Computed values

| Compound | Symmetry | Case | Theory | Remark | Result | observed |
|---|---|---|---|---|---|---|
| fluorite-type lutetium dihydride | Fm-3m | - | LDA | - | density of states within about 0.2 eV of the Fermi level 0.196 states/eV per atom; mean Fermi velocity 7.047 10⁵ m/s | - |
| ordered Sc0.5In0.5N | P3m1 | neutral oxygen at an interstitial site (O_i), 36-atom host supercell, chemical potentials taken from the elemental phases | LDA | doubtful: it includes the strain energy of another functional's geometry | formation energy -0.51 eV | - |
| (010)-oriented In2AlPAs2 surface | Cm | thickness t = 8.4 Å | PBEsol+D3(BJ) | doubtful: it includes the strain energy of another functional's geometry | surface energy 0.92 J/m² | - |
| GaAlO3 | R32 | neutral fluorine at an interstitial site (F_i), 40-atom host supercell, chemical potentials taken from the elemental phases | RPBE | doubtful: it includes the strain energy of another functional's geometry | formation energy 3.52 eV | - |
| wurtzite GaAs | P63mc | - | HSE06@PBE | - | computed band gap 1.12 eV | GaAs (F-43m): band gap = 1.43 eV (bulk) |
| potassium chloride | - | (110) surface slab, thickness: approx. 9 Å | PBEsol | - | lattice constant a 4.396 Å; lattice constant b 6.217 Å; mean distance to the nearest neighbour 3.027 Å; height between the outermost atoms 6.551 Å | - |
| Ge3As4 | P-43m | - | PET-OMAD-S (machine-learned potential) | - | volume 22.7 Å³ per atom | - |
| (100)-oriented SrPd2Ge2 surface | I4/mmm | thickness t = 6.6 Å | r2SCAN | - | surface energy 0.98 J/m² | - |
| (110)-oriented MgTiCu2 surface | P4/mmm | thickness t = 4.4 Å | PBE | - | mean distance to the nearest neighbour 2.527 Å; distance between the film's outermost nuclei 2.608 Å; shortest distance between two atoms 2.448 Å | - |
| (100)-oriented magnesium metasilicate surface | C2/m | thickness t = 6.3 Å | PBEsol | - | ionization potential 7.74 eV | - |
| Y2Sc3N5 | C2/m | C substituting for N (next to 3 Sc and 3 Y), 1 in 15 | PBEsol | doubtful | substitution energy 4.14 eV | - |
| AlB4N4P | R3m | silicon replacing boron (Si_B) (site 4 of 4), 1 out of 16 | PBE | - | density of states within about 0.4 eV of the Fermi level 0.082 states/eV per atom | - |